Calculated properties

| Formula | Space group | Functional | Computed band gap with spin-orbit coupling [eV] |
|---|---|---|---|
| Mg$_2$AuBi | P4/mmm | HSE06 | 0.00 |